First-principles data

At the rev-vdW-DF2 level, adsorbed cyclo-C(CHC)CCHCHCH on the (111) surface of iridium shows a net Bader charge on the adsorbate of -0.68 e, a work function change on adsorption (one adsorbate per 1.03 nm²) of -0.98 eV and a highest harmonic wavenumber of the adsorbate of 3077 cm-1.

At the rev-vdW-DF2 level, SiH3(ads) on O-precovered Mo(110) with an O areal density of 10.7 × 10^14 cm⁻² (in-plane cell area 1.12 nm²) (remark: the layer rearranges into a higher form than its reference, and a lower one may exist; an adsorbed state may be short-lived; the layer has a lower arrangement that the search missed) shows a net Bader charge on the adsorbate of -0.42 e, a work function change on adsorption of -0.10 eV and a highest harmonic wavenumber of the adsorbate of 2151 cm-1.

According to rev-vdW-DF2, cyclo[C(C)CCHCHCH] adsorbed on Ru(0001) has a net Bader charge on the adsorbate of -0.99 e, a work function change on adsorption (one adsorbate per 1.02 nm²) of -0.49 eV and a highest harmonic wavenumber of the adsorbate of 3107 cm-1.

According to r²SCAN+rVV10, CH4 adsorbed on the clean m-ZrO2(-111) surface (molecular adsorbate, areal density 0.75 nm⁻²) has a net Bader charge on the adsorbate of 0.00 e and a vacuum level shift on adsorption of -0.15 eV.

According to r²SCAN+rVV10, AlCl3 on α-quartz SiO2(0001) with 9.7 F per nm² (molecular adsorbate, areal density 0.70 nm⁻²) has a net Bader charge on the adsorbate of 0.05 e and a vacuum level shift on adsorption of 0.57 eV.

At the r²SCAN+rVV10 level, Si2Cl6 adsorbed on amorphous Al2O3 with 7.2 F per nm² (coverage 0.90 per nm², intact) (remark: one small patch, and a learned potential made the glass; the surface is metastable, as it has a lower form) shows a net Bader charge on the adsorbate of 0.04 e and a vacuum level shift on adsorption of -0.61 eV.

At the rev-vdW-DF2 level, SiCl2I adsorbed on Si-terminated ZrSi2(021) (axes c < a < b) shows a net Bader charge on the adsorbate of -0.44 e, a work function change on adsorption (one adsorbate per 0.92 nm²) of -0.18 eV and a highest harmonic wavenumber of the adsorbate of 524 cm-1.

At the rev-vdW-DF2 level, CH3C(CH)OH* on Rh(111) shows a net Bader charge on the adsorbate of -0.21 e, a work function change on adsorption (one adsorbate per 1.01 nm²) of -0.86 eV and a highest harmonic wavenumber of the adsorbate of 3511 cm-1.

According to rev-vdW-DF2, atomic Al adsorbed on Al/Sc-terminated Al3Sc(111) precovered with 13.8 Al per nm² (in-plane cell area 1.16 nm²) has a net Bader charge on the adsorbate of 0.22 e, a work function change on adsorption of 0.03 eV and a highest harmonic wavenumber of the adsorbate of 214 cm-1.

According to r²SCAN+rVV10, NH3 adsorbed on bare α-MoO3(010) (coverage 0.77 per nm², intact) has a net Bader charge on the adsorbate of 0.03 e and a vacuum level shift on adsorption of -0.35 eV.

According to rev-vdW-DF2, Ru(chd)(CO)3 adsorbed on Al-terminated RuAl(100) precovered with 14.9 Al per nm² (1.61 nm² cell, chd: 1,3-cyclohexadiene) (remark: the surface itself rearranges; the layer is metastable) has a net Bader charge on the adsorbate of -3.06 e, a work function change on adsorption of -0.51 eV and a highest harmonic wavenumber of the adsorbate of 3097 cm-1.

At the r²SCAN+rVV10 level, HNMe2 adsorbed on bare β-Si3N4(0001) (molecular adsorbate, areal density 0.67 nm⁻²) (remark: the surface is metastable, as it has a lower form) shows a net Bader charge on the adsorbate of -0.01 e and a vacuum level shift on adsorption of -0.83 eV.

According to rev-vdW-DF2, W(CH3)3 on Si-terminated tetragonal WSi2(112) (remark: some starts fell apart, so it may be short-lived) has a net Bader charge on the adsorbate of -0.37 e, a work function change on adsorption (one adsorbate per 1.24 nm²) of -0.38 eV and a highest harmonic wavenumber of the adsorbate of 3016 cm-1.

At the rev-vdW-DF2 level, Mo((CH3)3CN)2(CH3NCH2)(N(CH3)2) adsorbed on Si-terminated hexagonal MoSi2(10-11) shows a net Bader charge on the adsorbate of -1.85 e, a work function change on adsorption (one adsorbate per 1.78 nm²) of -1.42 eV and a highest harmonic wavenumber of the adsorbate of 3089 cm-1.

According to r²SCAN+rVV10, C2H4 on an otherwise clean Pt(111) surface (molecular adsorbate, areal density 0.94 nm⁻²) has a net Bader charge on the adsorbate of 0.05 e and a work function change on adsorption of -0.54 eV.

At the r²SCAN+rVV10 level, H adatom on clean Nb(110) (surface concentration 0.81E14 cm-2) shows a net Bader charge on the adsorbate of -0.61 e, a work function change on adsorption of -0.02 eV and a magnitude of the adsorbate's Hirshfeld spin moment of 0.00 μB.

At the r²SCAN+rVV10 level, GaEt3 adsorbed on bare TiN(100) (molecular adsorbate, areal density 0.86 nm⁻²) shows a net Bader charge on the adsorbate of -0.18 e and a work function change on adsorption of 0.12 eV.

According to rev-vdW-DF2, Cu(CF3C(O)CC(CF3)O) adsorbed on Al-terminated θ-CuAl2(001) has a net Bader charge on the adsorbate of -3.43 e, a work function change on adsorption (one adsorbate per 1.83 nm²) of 0.84 eV and a highest harmonic wavenumber of the adsorbate of 1495 cm-1.

According to rev-vdW-DF2, CH3N(C)CHCO* on Co(0001) has a net Bader charge on the adsorbate of -1.00 e, a work function change on adsorption (one adsorbate per 0.85 nm²) of -1.11 eV and a highest harmonic wavenumber of the adsorbate of 3100 cm-1.

According to rev-vdW-DF2, C2 adsorbed on Si-terminated IrSi(011) (axes b < a < c) has a net Bader charge on the adsorbate of -1.11 e, a work function change on adsorption (one adsorbate per 1.57 nm²) of 0.14 eV and a highest harmonic wavenumber of the adsorbate of 1707 cm-1.

At the rev-vdW-DF2 level, Ti(CH3CH(CH3)O)4 adsorbed on Si-terminated C54-TiSi2(111) precovered with 17.6 Ti per nm² (in-plane cell area 1.82 nm²) (remark: an adsorbed state may be short-lived) shows a net Bader charge on the adsorbate of -2.02 e, a work function change on adsorption of -0.84 eV and a highest harmonic wavenumber of the adsorbate of 3069 cm-1.

According to r²SCAN+rVV10, O2 on the clean bixbyite Y2O3(111) surface (molecular adsorbate, areal density 0.52 nm⁻²) has a net Bader charge on the adsorbate of -0.18 e, a vacuum level shift on adsorption of 0.02 eV and a magnitude of the adsorbate's Hirshfeld spin moment of 1.78 μB.

According to rev-vdW-DF2, SiHCH3 on Si-terminated TaSi2(10-12) (remark: the surface itself rearranges) has a net Bader charge on the adsorbate of -0.24 e, a work function change on adsorption (one adsorbate per 1.53 nm²) of -0.28 eV and a highest harmonic wavenumber of the adsorbate of 3033 cm-1.

According to rev-vdW-DF2, AlHCl* on Cu(111) has a net Bader charge on the adsorbate of 0.55 e, a work function change on adsorption (one adsorbate per 0.9 nm²) of 0.32 eV and a highest harmonic wavenumber of the adsorbate of 1387 cm-1.

At the r²SCAN+rVV10 level, N/β-Mo2N(001) (bare surface) (surface concentration 0.69E14 cm-2) (remark: the surface is metastable, as it has a lower form) shows a net Bader charge on the adsorbate of -1.32 e, a work function change on adsorption of 0.08 eV and a magnitude of the adsorbate's Hirshfeld spin moment of 0.00 μB.

According to r²SCAN+rVV10, F2 adsorbed on a free monolayer of MoS2 (coverage 0.72 per nm², intact) (remark: at best metastable, as a reacted form is lower in r2SCAN+rVV10) has a net Bader charge on the adsorbate of -0.02 e and a vacuum level shift on adsorption of 0.00 eV.

At the r²SCAN+rVV10 level, SiH3(NMe2) adsorbed on bare CoSi2(111), ending in a Si-Co-Si trilayer (molecular adsorbate, areal density 0.91 nm⁻²) (remark: at best metastable, as a reacted form is lower in r2SCAN+rVV10) shows a net Bader charge on the adsorbate of -0.06 e and a work function change on adsorption of -1.27 eV.

At the rev-vdW-DF2 level, CH3N(CH)CH/RhAl(110) with mixed Al/Rh termination shows a net Bader charge on the adsorbate of -0.68 e, a work function change on adsorption (one adsorbate per 1.01 nm²) of -1.06 eV and a highest harmonic wavenumber of the adsorbate of 3054 cm-1.

At the r²SCAN+rVV10 level, SiBr4 adsorbed on Si(100)-(2×1), with one OH and one H on each dimer, and every OH on the same side of the row (coverage 0.85 per nm², intact) shows a net Bader charge on the adsorbate of 0.02 e and a vacuum level shift on adsorption of -0.03 eV.

According to r²SCAN+rVV10, H2O on a distorted clean cubic TaN(100) surface (molecular adsorbate, areal density 0.65 nm⁻²) (remark: the thin slab distorts; the surface is metastable, as it has a lower form; at best metastable, as a reacted form is lower in r2SCAN+rVV10) has a net Bader charge on the adsorbate of 0.00 e and a work function change on adsorption of -0.25 eV.

At the rev-vdW-DF2 level, CHCHCH adsorbed on the Si-precovered (13.0 nm⁻²), Ni/Si-terminated (111) surface of NiSi (in-plane cell area 1.16 nm²) shows a net Bader charge on the adsorbate of -1.95 e, a work function change on adsorption of -0.27 eV and a highest harmonic wavenumber of the adsorbate of 3032 cm-1.

At the r²SCAN+rVV10 level, SiH2(NHtBu)2 adsorbed on fluorinated wurtzite ZnO(10-10), with 11.9 F per nm² (coverage 0.50 per nm², intact) (remark: the surface is metastable, as it has a lower form; a bond of the surface opens) shows a net Bader charge on the adsorbate of 0.27 e and a vacuum level shift on adsorption of -0.87 eV.